Computed values

formula	space group	theory	result
C7H10O4S2	#9	r2SCAN+rVV10	Bader partial charge averaged over C sites 0.38 e; Bader partial charge averaged over H sites 0.09 e; Bader partial charge averaged over O sites -1.23 e; Bader partial charge averaged over S sites 0.70 e
La3Rh2Si3	#63	DFT-r2SCAN	Bader partial charge averaged over La sites 1.39 e; Bader partial charge averaged over Rh sites -1.16 e; Bader partial charge averaged over Si sites -0.62 e
Mg3Zr12Ti	#123	DFT-r2SCAN	Bader partial charge averaged over Mg sites 1.41 e; Bader partial charge averaged over Zr sites -0.37 e; Bader partial charge averaged over Ti sites 0.22 e
Ti4Ta2Si3C3	#15	DFT-r2SCAN	Bader partial charge averaged over Ti sites 1.51 e; Bader partial charge averaged over Ta sites 1.48 e; Bader partial charge averaged over Si sites -1.03 e; Bader partial charge averaged over C sites -1.98 e
BaSr2Re2O9	#166	DFT-r2SCAN	Bader partial charge averaged over Ba sites 1.59 e; Bader partial charge averaged over Sr sites 1.67 e; Bader partial charge averaged over Re sites 2.77 e; Bader partial charge averaged over O sites -1.17 e
CrCuAl2	#123	DFT-r2SCAN	Bader partial charge averaged over Cr sites -0.30 e; Bader partial charge averaged over Cu sites -1.24 e; Bader partial charge averaged over Al sites 0.77 e
Sc4CoSe	#62	DFT-r2SCAN	Bader partial charge averaged over Sc sites 1.18 e; Bader partial charge averaged over Co sites -2.98 e; Bader partial charge averaged over Se sites -1.73 e
ScPdGa	#194	DFT-r2SCAN	Bader partial charge averaged over Sc sites 1.58 e; Bader partial charge averaged over Pd sites -1.32 e; Bader partial charge averaged over Ga sites -0.26 e
Y4Pd3Ag	#25	DFT-r2SCAN	Bader partial charge averaged over Y sites 1.64 e; Bader partial charge averaged over Pd sites -1.70 e; Bader partial charge averaged over Ag sites -1.44 e
Sr2MgSnS5	#36	DFT-r2SCAN	Bader partial charge averaged over Sr sites 1.55 e; Bader partial charge averaged over Mg sites 1.69 e; Bader partial charge averaged over Sn sites 1.57 e; Bader partial charge averaged over S sites -1.27 e
Na2AgScI6	R3	r2SCAN+rVV10	Bader partial charge averaged over Na sites 0.86 e; Bader partial charge averaged over Ag sites 0.36 e; Bader partial charge averaged over Sc sites 1.82 e; Bader partial charge averaged over I sites -0.65 e
CuMgPt2O6	#65	r2SCAN+U	Bader partial charge averaged over Cu sites 1.14 e; Bader partial charge averaged over Mg sites 1.77 e; Bader partial charge averaged over Pt sites 1.62 e; Bader partial charge averaged over O sites -1.02 e
BaCeAlS4	P21/m	r2SCAN+rVV10	Bader partial charge averaged over Ba sites 1.53 e; Bader partial charge averaged over Ce sites 1.92 e; Bader partial charge averaged over Al sites 2.35 e; Bader partial charge averaged over S sites -1.45 e
Ba3LaAu2Ga6	#191	DFT-r2SCAN	Bader partial charge averaged over Ba sites 1.28 e; Bader partial charge averaged over La sites 1.47 e; Bader partial charge averaged over Au sites -1.07 e; Bader partial charge averaged over Ga sites -0.53 e
NaAgSbBr6	#149	r2SCAN+rVV10	Bader partial charge averaged over Na sites 0.88 e; Bader partial charge averaged over Ag sites 0.55 e; Bader partial charge averaged over Sb sites 1.59 e; Bader partial charge averaged over Br sites -0.50 e
NbPd4Au	#12	DFT-r2SCAN	Bader partial charge averaged over Nb sites 1.50 e; Bader partial charge averaged over Pd sites -0.28 e; Bader partial charge averaged over Au sites -0.39 e
C17H9ClN2O2	#2	r2SCAN+rVV10	Bader partial charge averaged over C sites 0.26 e; Bader partial charge averaged over H sites 0.09 e; Bader partial charge averaged over O sites -1.21 e; Bader partial charge averaged over N sites -1.29 e; Bader partial charge averaged over Cl sites -0.25 e
Hf4IrCu	P4/mmm	DFT-r2SCAN	Bader partial charge averaged over Hf sites 0.83 e; Bader partial charge averaged over Ir sites -1.89 e; Bader partial charge averaged over Cu sites -1.18 e
Hf12Al3Sn	P4/mmm	DFT-r2SCAN	Bader partial charge averaged over Hf sites 0.36 e; Bader partial charge averaged over Al sites -0.94 e; Bader partial charge averaged over Sn sites -1.52 e
Cs2BeSnSe4	#70	r2SCAN+rVV10	Bader partial charge averaged over Cs sites 0.82 e; Bader partial charge averaged over Be sites 1.63 e; Bader partial charge averaged over Sn sites 1.25 e; Bader partial charge averaged over Se sites -1.13 e
Nb5H4	I4/m	DFT-r2SCAN	Bader partial charge averaged over Nb sites 0.57 e; Bader partial charge averaged over H sites -0.72 e
Sr6ZnRu2O12	C2/m	DFT-r2SCAN	Bader partial charge averaged over Sr sites 1.60 e; Bader partial charge averaged over Zn sites 1.38 e; Bader partial charge averaged over Ru sites 2.08 e; Bader partial charge averaged over O sites -1.26 e
Na2TcCl2F4	C2/m	DFT-r2SCAN	Bader partial charge averaged over Na sites 0.91 e; Bader partial charge averaged over Tc sites 2.20 e; Bader partial charge averaged over Cl sites -0.59 e; Bader partial charge averaged over F sites -0.71 e
Tl3PbCu2F9	#5	r2SCAN+U	Bader partial charge averaged over Tl sites 0.88 e; Bader partial charge averaged over Pb sites 1.58 e; Bader partial charge averaged over Cu sites 1.42 e; Bader partial charge averaged over F sites -0.78 e